r2SCAN+rVV10 predicts that BaLa7As6TeS in Pmmm has a shear modulus μ of 39 GPa and an elastic modulus of 98 GPa. r2SCAN+rVV10 predicts that tetragonal Ba2Nd2Hg2H in I-4, #82 has an incompressibility of 33 GPa. r2SCAN meta-GGA gives the (001) surface of Zr5Ge3Te in Aea2 an E_surf of 0.96 J/m2. r2SCAN meta-GGA gives hexagonal MgRuSi in P-62m, #189 a mean energy for a set of vacant lattice sites of 1.19 eV. r2SCAN meta-GGA predicts that tetragonal W42Tc6Si11 in P4mm, #99 (element: Si) has a surface energy for the energetically favored orientation and termination of 2.76 J/m2, a work function Φ for the most stable facet and termination of 5.12 eV and a silicon share of the lowest-energy facet viewed down the surface normal of 91 %. DD-r2SCANH with spin-orbit coupling predicts that monoclinic MgZnBe2Te4 in Pc, #7 has a computed Eg of 2.97 eV. r2SCAN meta-GGA predicts that the (110) surface of Ta5WCrC5 in I4mm (no spin) has an E_surf of 2.03 J/m2. r2SCAN+rVV10 predicts that the (110) surface of KWO3 in Pm-3m has a work function of 3.69 eV.